D019 WCo₃, gallium on the cobalt site, with 8.33% gallium; DFT-PBEsol; lattice parameter a 5.089 angstrom; c-axis lattice parameter 4.077 angstrom; average of the 12 shortest interatomic distances from the doping site 2.543 angstrom; volume change per atom 2.092 %
Ga4NAs3 (Amm2), Si substituting for Ga (next to 2 N), 1 in 16; DFT-r2SCAN; lattice parameter a 3.964 angstrom; cell length b 7.593 angstrom; c-axis lattice parameter 10.66 angstrom; average of the 2 shortest interatomic distances from the doping site 1.742 angstrom; volume change per atom 2.278 %
NiAs-type BaO (P63/mmc), Br substituting for O, 6.25% Br; DFT-r2SCAN; lattice parameter a 3.836 angstrom; c-axis lattice parameter 6.747 angstrom; average of the 6 shortest interatomic distances from the doping site 3.079 angstrom; volume change per atom 4.845 %
HgZn3Se4 (Pmn21), P substituting for Se (site 1 of 3), 1 in 16; DFT-r2SCAN; lattice parameter a 8.101 angstrom; cell length b 7.043 angstrom; c-axis lattice parameter 6.733 angstrom; average of the 4 shortest interatomic distances from the doping site 2.346 angstrom; volume change per atom -0.999 %
Ga₃AlAs₂Sb₂ (C2), tin on the gallium site (site 2 of 2), 1 out of 12; DFT-r2SCAN; lattice parameter a 13.23 angstrom; cell length b 5.964 angstrom; c-axis lattice parameter 5.962 angstrom; average of the 4 shortest interatomic distances from the doping site 2.749 angstrom; volume change per atom 2.389 %
In2Al6AsSb7 (P3m1), Cd substituting for In (next to 3 As and 1 Sb), 1 in 6; DFT-r2SCAN; lattice parameter a 4.370 angstrom; c-axis lattice parameter 28.96 angstrom; average of the 4 shortest interatomic distances from the doping site 2.710 angstrom; volume change per atom -0.167 %
Ba₂Pd₃AgIn₄ (C222), lead on the indium site (site 2 of 3), 1 out of 12; DFT-r2SCAN; lattice parameter a 6.888 angstrom; cell length b 6.967 angstrom; c-axis lattice parameter 10.57 angstrom; average of the 4 shortest interatomic distances from the doping site 2.820 angstrom; volume change per atom 0.446 %
ZnGa₈Al₂ (Cmmm), mercury on the aluminum site, 1 out of 6; DFT-r2SCAN; lattice parameter a 5.611 angstrom; cell length b 5.563 angstrom; c-axis lattice parameter 12.57 angstrom; average of the 12 shortest interatomic distances from the doping site 3.046 angstrom; volume change per atom 2.116 %
HfPTe (C2/m); DFT-r2SCAN; lattice parameter a 6.741 angstrom; cell length b 13.13 angstrom; c-axis lattice parameter 3.658 angstrom
K2TaNbO6 (Imm2); DFT-r2SCAN; lattice parameter a 5.676 angstrom; cell length b 7.959 angstrom; c-axis lattice parameter 5.688 angstrom
LiLa2O3H (Immm), Zr substituting for La, 10% Zr; DFT-r2SCAN; lattice parameter a 3.536 angstrom; cell length b 3.738 angstrom; c-axis lattice parameter 12.83 angstrom; average of the 9 shortest interatomic distances from the doping site 2.405 angstrom; volume change per atom -2.402 %
SrCaPt₈B₂ (P6/mmm); DFT-r2SCAN; lattice parameter a 5.507 angstrom; c-axis lattice parameter 7.517 angstrom
TeP2O6F2 (P-3); HSE06+D3; lattice parameter a 5.213 angstrom; c-axis lattice parameter 6.813 angstrom; density ρ 3.351 g cm⁻³; ⟨dNN⟩ 1.574 angstrom; average spacing between adjacent layers 6.813 angstrom
CdZnSSe (Pmn2₁), arsenic on the selenium site, 1 out of 8; DFT-r2SCAN; lattice parameter a 4.041 angstrom; cell length b 7.090 angstrom; c-axis lattice parameter 6.689 angstrom; average of the 4 shortest interatomic distances from the doping site 2.458 angstrom; volume change per atom -0.131 %
wurtzite-derived Mg₂PN₃, arsenic on the nitrogen site (next to 2 P), 1 out of 18; DFT-HSE06; lattice parameter a 9.672 angstrom; cell length b 5.702 angstrom; c-axis lattice parameter 4.970 angstrom; average of the 2 shortest interatomic distances from the doping site 2.159 angstrom; volume change per atom 6.268 %
IrCo₇Ni₂ (C2/m); DFT-PBEsol; lattice parameter a 12.94 angstrom; cell length b 2.509 angstrom; c-axis lattice parameter 6.947 angstrom; density ρ 11.04 g cm⁻³; ⟨dNN⟩ 2.439 angstrom; β (conventional cell) 105.5 deg